Simulation summary

At the transition-state theory on r²SCAN+rVV10 level, the reaction Mo(PhEt)(PhEt·H)* + H2 → MoH(PhEt)(PhEt·H)* + H* (with that H on an atom that held the fragment, and then MoC16H22 leaves to the gas) on amorphous SiO2 with 4.1 OH per nm² after the reaction O-H* + Mo(PhEt)2 → O-Mo(PhEt)(PhEt·H)* (A = 1.45 nm², P = 10 Pa) (remark: not checked against measurements; one patch of a glass that a learned potential made; the precursor's own reaction is doubtful; the slab has a lower form) shows an E_A (Arrhenius) for volatile product desorption at 250 °C of 1.29 eV, a log10(A_des / s⁻¹) for the gaseous product at 250 °C of 19.8 and a common logarithm of k_des in s⁻¹ for the volatile product at 250 °C of 7.4. At the r²SCAN+rVV10 level, (cyclopentadienyl)tris(dimethylamido)hafnium adsorbed on a full inhibitor layer of 1-octanethiol (bound by OctSH → C8H17S* + ½ H2; 5.7 per nm²), less one molecule per cell, on bare Ru(0001) surface (surface cell area 1.57 nm²) (remark: not checked against measurements; the reference layer relaxed to a lower form) shows a molecular ΔE_ads (negative for binding) of -0.60 eV. According to transition-state theory on r²SCAN+rVV10, the reaction N-H* + Hf(NEtMe)4 → N-Hf(NEtMe)3* + HNEtMe (Hf(NEtMe)4 = tetrakis(ethylmethylamido)hafnium) on NH-functionalized TiN(111) with all sites of the next N plane taken by NH (A = 1.47 nm², P = 10 Pa) (remark: this method missed its lab check on sticking probabilities; from a constrained structure, not a true saddle; with estimated vibrations) has a log10 of the net turnover frequency in s⁻¹ at 150 °C, neglecting competing reactions of -9.4, a log10 of the net turnover frequency in s⁻¹ at 250 °C, neglecting competing reactions of -9.0, a log10 of the net turnover frequency in s⁻¹ at 350 °C, neglecting competing reactions of -8.7 and a log10 of the net turnover frequency in s⁻¹ at 450 °C, neglecting competing reactions of -8.5. According to rev-vdW-DF2//r²SCAN+rVV10, the reaction C4H11O3Si* + H2O → Si(nBu)(OH)3 + OH* at a full inhibitor layer of butyltrihydroxysilane (bound by Si(nBu)(OH)3 + OH* → SiC4H11O3* + H2O; 4.2 per nm²) on amorphous HfO2 with 6.7 OH per nm² (1.19 nm² cell) (remark: r2SCAN+rVV10 missed its lab check on layers' densities and losses; one patch of a glass that a learned potential made; the reference surface relaxed to a lower form) has an adsorbed-product state energy with respect to the isolated reactants of -0.09 eV, a ΔE_rxn (separated reactants → separated products) of 1.10 eV and a byproduct desorption energy, E_des of 1.20 eV. At the rev-vdW-DF2//r²SCAN+rVV10 level, bis(ethylcyclopentadienyl)ruthenium adsorbed on a full inhibitor layer of (dimethylamino)trimethylsilane (bound by SiMe3(NMe2) → SiC5H14N* + ½ H2; 2.0 per nm²) on bare Cu(100) (1.01 nm² cell) (remark: not checked against measurements; crowded by its periodic images) shows a molecular ΔE_ads (negative for binding) of -0.73 eV. At the transition-state theory on optB88-vdW//r²SCAN+rVV10 level, the reaction Mo(NMe2)3* + H2 → MoH(NMe2)2* + HNMe2 on Si(100)-(2×1), with one H on each dimer atom, carrying the product of Si-H* + Mo(NMe2)4 → Si-Mo(NMe2)3* + HNMe2 (A = 1.18 nm², P = 10 Pa) (remark: not checked against measurements; a lower path may exist; the precursor's own reaction is doubtful) shows an Arrhenius activation energy of the reaction from the adsorbed state at 250 °C of 1.11 eV, a log k (base 10, k in s⁻¹) for the surface reaction from the adsorbed state at 250 °C of 3.1, a decadic logarithm of the reverse reaction rate constant, k in s⁻¹, at 250 °C of 8.8 and a log10 of the reactive sticking probability at 250 °C of -11.7. According to r²SCAN+rVV10, the reaction WF6 → WF5* + F* at a full inhibitor layer of acetylacetone (enol) (bound by Hacac → C5H7O2* + ½ H2; 2.7 per nm²) on bare W(110) surface (surface cell area 1.48 nm²) (remark: the inhibitors move aside, over an unknown barrier) has a Bader charge on the reacting F atom in the transition state of -0.73 e. At the transition-state theory on optB88-vdW//r²SCAN+rVV10 level, the reaction Ru(dmbd)(CO)2* + H2 → Ru(dmbd)(CO)2(H2) (which leaves the surface) on amorphous MoO3 with 4.1 OH per nm² (a model of molybdenum's native oxide), carrying the product of Ru(dmbd)(CO)3 → Ru(dmbd)(CO)2* + CO (1.46 nm² cell, gas at 10 Pa) (remark: not checked against measurements; a lower path may exist; a spin crossing wasn't calculated; no saddle was found; one patch of a glass that a learned potential made; the precursor's own reaction is doubtful) shows a log10 of the reactive sticking probability at 250 °C of -12.9. At the rev-vdW-DF2//r²SCAN+rVV10 level, the reaction F* + Hf(NEtMe)4 → NEtMe* + HfF(NEtMe)3 (Hf(NEtMe)4 = tetrakis(ethylmethylamido)hafnium) on a-Si3N4 surface at coverages of 4.3 nm⁻² for F and 4.3 nm⁻² for NH (surface cell area 1.16 nm²) (remark: r2SCAN+rVV10 missed its lab check on barriers; crowded by its periodic images; its edge-sharing tetrahedra may be unusually reactive; one patch of a glass that a learned potential made; the slab has a lower form) shows an activation barrier relative to the adsorbed state of 0.95 eV and an apparent barrier (transition state vs. separated reactants) of -0.15 eV.